First-principles data

| Formula | System | Method | d_NN(C–As) at q = +4 [angstrom] | d_NN(C–As) at q = +2 [angstrom] | d_NN(C–As) at q = +1 [angstrom] | d_NN(C–As) at q = 0 [angstrom] |
|---|---|---|---|---|---|---|
| monoclinic As2Te3 | interstitial carbon atom | r2SCAN+rVV10 | 1.96 | 1.93 | 1.89 | 2.06 |